Computed values

Rh$_{2}$CuAl in P4/mmm, No. 123, $\mathrm{Ga_{Al}}$, 1/8 substitution by AM05 => density of states within about 0.4 eV of the Fermi level 0.846 states/eV per atom
YSc$_{3}$In$_{4}$N$_{8}$ in R3m, No. 160 by r²SCAN+D3(BJ)+SOC => computed widest gap near the Fermi level 0.919 eV, computed gap between filled and empty levels 0.919 eV